Q: What does transition-state theory on r²SCAN+rVV10 (no better than guessing on published processes) give for the initial uptake of Hf(NO3)4 after the inhibitor aniline (100 Pa; a layer with a one-molecule gap in each cell wherever it stays) on bare Cu(111) versus amorphous SiO2 with 4.1 OH per nm² (precursor at 10 Pa) (remark: this method missed its lab check on sticking probabilities; first steps on ideal surfaces, not a film's selectivity; one patch of a glass that a learned potential made; the limits are for a further step that takes 1 s or no time; the slab has a lower form; this approach missed its lab check on selectivity; uptake on Cu(111) is rough)?
A: The lower bound on the base-10 logarithm of the uptake rate on Cu(111) relative to SiO2 at 150 °C is -16.6 and the upper end of the range of log10(rate on Cu(111) / rate on SiO2) for uptake at 150 °C is -14.9.